Calculations on wurtzite GaAs (P63mc) with a fit to the RPA's screening (on r²SCAN's bands) yield a range-separation parameter of the model dielectric function of 1.20 Å⁻¹.
With a fit to the RPA's screening (on r²SCAN's bands), we obtain for K2Ti2O5 (C2/m) a range-separation parameter of the model dielectric function of 1.35 Å⁻¹.
With a fit to the RPA's screening (on r²SCAN's bands), we obtain for pyrochlore La2Hf2O7 (Fd-3m) a range-separation parameter of the model dielectric function of 1.42 Å⁻¹.
With a fit to the RPA's screening (on r²SCAN's bands), we obtain for Li3AuO3 (P4_2/mnm) a range-separation parameter of the model dielectric function of 1.32 Å⁻¹.
Calculations on famatinite-type InGa3P4 with a fit to the RPA's screening (on r²SCAN's bands) yield a range-separation parameter of the model dielectric function of 1.23 Å⁻¹.
With a fit to the RPA's screening (on r²SCAN's bands), we obtain for AuInTe2 (Ibam) a range-separation parameter of the model dielectric function of 1.18 Å⁻¹.
Calculations on BaAg2SnS4 (I222) with a fit to the RPA's screening (on r²SCAN's bands) yield a range-separation parameter of the model dielectric function of 1.26 Å⁻¹.
With a fit to the RPA's screening (on r²SCAN's bands), we obtain for Bi2Sn2Te5 (P-3m1) a range-separation parameter of the model dielectric function of 1.14 Å⁻¹.
With a fit to the RPA's screening (on r²SCAN's bands), we obtain for CuAl5Se8 (F-43m) a range-separation parameter of the model dielectric function of 1.24 Å⁻¹.
Calculations on α-GeSe with a fit to the RPA's screening (on r²SCAN's bands) yield a range-separation parameter of the model dielectric function of 1.22 Å⁻¹.
Calculations on half-Heusler TiPtGe (F-43m) with a fit to the RPA's screening (on r²SCAN's bands) yield a range-separation parameter of the model dielectric function of 1.40 Å⁻¹.
Calculations on LuAuO2 (R-3m) with a fit to the RPA's screening (on r²SCAN's bands) yield a range-separation parameter of the model dielectric function of 1.39 Å⁻¹.